First-principles data

crystal; symmetry; method; result
Hf5CB4; R-3m; MACE-MPA-0 (machine-learned potential); "GH 98.42 GPa; Hill Young's modulus EH 251.9 GPa; elastic stiffness constant C11 305.5 GPa; elastic stiffness constant C12 106.7 GPa; elastic stiffness constant C13 149.2 GPa; elastic stiffness constant C33 296.5 GPa"
W3Ta5; P2/m; PET-MAD-S 1.6 (machine-learned potential); atomic volume 17.1 Å^3/atom